Simulation summary

ωB97M-V/SMD//B3LYP-D4 run on HF2⁻-mediated Si–O bond scission in aqueous Si(OH)3-OGa(OH)2(H2O) (a molecular model of gallium silicate), 3 additional explicit water molecules, 1 M etchant, associative mechanism (remark: this method missed its lab check; the change with temperature is unreliable; the metal has fewer neighbors than in many solids, so may react far more easily than its film; the metal may hold too few waters; forms with a further bridge, which can be much lower, were left out) finished: common logarithm of the transition-state theory (TST) rate per bond per second in 1 molar etchant at 80 °C = 6.3
r2SCAN ΔSCF run on amorphous In-Ga-Zn-O (In:Ga:Zn = 1:3:6), Zn atom (neighbours O at 1.93, 2.01 and 2.04 Å; H at 1.64 Å; nearest metal Zn at 2.92 Å; 1.64 Å from the defect) at an O vacancy holding two H (charge +2; as one H on metal and a hydroxyl; the missing O was bonded to 4 Zn; nearest metals Zn at 1.8 Å, Zn at 2.1 Å, Zn at 2.7 Å, Zn at 2.9 Å and Ga at 3.5 Å) (remark: not checked against measurements; a learned potential made the glass; without the cell's charged background, about 0.2 eV higher per unit of positive charge) finished: ΔEB(Zn 2p) with respect to the pristine-film Zn average = 0.34 eV
r2SCAN on HSE06 geometries run on rutile germania (space group P4_2/mnm), substitutional Cd impurity at the Ge site (Cd_Ge), charge -1, spin 1/2, about D2h symmetry, nucleus: Ge with 6 O at 1.87 to 1.91 Å, 5.76 Å from the atom with the most spin, mean of 2 alike finished: Voronoi spin population of the atom = 0.000 electrons
GGA-PBEsol run on Ti diffusion along the (10-12)[1-210] symmetric tilt grain boundary in hcp Ru (remark: the same calculation in r2SCAN missed its lab check) finished: Q along [1-210] (formation + migration) = 3.84 eV, Q along [10-1-1] (formation + migration) = 4.40 eV